Computed values

compound; symmetry; case; theory; ionization energy [eV]
WMoSSe3; Cm; sheet, 2 layers; optB88-vdW; 5.5
Sn2STe; R-3m; (11-20) surface plane, 8.5 Å thin film; PW91; 4.5